{"compound": "Al₆GaN₄As₃", "space_group": "#160", "method": "SevenNet-0 (machine-learned potential)", "remark": "doubtful: it relaxed to a cell whose proportions differ from the given one's by over 8%", "shear modulus (Hill average) [GPa]": 25.67, "Young's modulus (Hill average) [GPa]": 70.59, "elastic constant C11 [GPa]": 125.5, "elastic constant C12 [GPa]": 55.48, "elastic constant C13 [GPa]": 81.58, "elastic constant C33 [GPa]": 198.8}
{"compound": "Ni₅Ti", "space_group": "#65", "method": "SevenNet-l3i5 (machine-learned potential)", "shear modulus (Hill average) [GPa]": 65.39, "Young's modulus (Hill average) [GPa]": 175.3, "Poisson's ratio (Hill average)": 0.341, "longitudinal speed of sound in a polycrystal [km/s]": 5.713, "transverse speed of sound in a polycrystal [km/s]": 2.808, "elastic Debye temperature [K]": 417.2}
{"compound": "HgCd₄S₄Se", "space_group": "#160", "method": "Stillinger-Weber (force field)", "shear modulus (Hill average) [GPa]": 35.51, "Young's modulus (Hill average) [GPa]": 88.89, "elastic constant C11 [GPa]": 109.8, "elastic constant C12 [GPa]": 35.22, "elastic constant C13 [GPa]": 32.87, "elastic constant C33 [GPa]": 114.8}
{"compound": "CuSiP₂", "space_group": "#122", "method": "PET-MAD-S 1.6 (machine-learned potential)", "shear modulus (Hill average) [GPa]": 26.19, "Young's modulus (Hill average) [GPa]": 71.82, "elastic constant C11 [GPa]": 113.0, "elastic constant C12 [GPa]": 92.40, "elastic constant C13 [GPa]": 75.76, "elastic constant C33 [GPa]": 123.1}